We ran HSE06 hybrid DFT on Al on Si's site next to Se on Si's site in diamond cubic Si (space group Fd-3m) (charge 0, spin 1/2, about C3v symmetry, nucleus: Si with 3 Si at 2.34 Å and 1 Se at 2.50 Å, with the most spin, mean of 3 alike) (remark: probably depends on the cell's size; the isotropic part lacks core polarization) and found that its isotropic ²⁹Si hyperfine parameter A_iso is -29.5 MHz and its b(²⁹Si) (A∥ = a + 2b) is -12.8 MHz.
We ran PBEsol on HSE06 geometries on a substitutional Pt impurity at the Si site in 4H-SiC (space group P6₃mc, no. 186) (4H polytype, charge -2, spin 1, on the hexagonal site of Si, about C3v symmetry, nucleus: Si with 4 C at 1.82 to 1.91 Å, 3.1 Å from the atom with the most spin, mean of 3 alike) (remark: the ground state is unsure; a mean over unlike nuclei or directions; the isotropic part lacks core polarization) and found that its isotropic ²⁹Si hyperfine parameter A_iso is 3.12 MHz and its b(²⁹Si) (A∥ = a + 2b) is -0.29 MHz.